Calculated properties

compound; case; theory; remark; reactive adsorption energy from the gas (negative if exothermic) [eV]
butanal adsorbed on amorphous SiO2 with 4.1 F per nm²; coverage 0.69 per nm², reacted: its O on 1 Si, 1 of its C on 1 O, inserted into a surface bond, and in the surface 1 Si-O bond opened; HSE06-D3//r2SCAN+rVV10; "not checked against measurements; one small patch, and a learned potential made the glass; the surface is metastable, as it has a lower form; other products may be lower"; -1.27
SiCl₄ adsorbed on the clean adatom–rest-atom reconstructed Si(111)-(2×2) surface; coverage 0.65 per nm², reacted: split into SiCl3 (on Si) and Cl (on Si), 1 Si-Cl bond opened; HSE06-D3//r2SCAN+rVV10; "the same calculation in r2SCAN+rVV10 missed its lab check; other products may be lower"; -2.72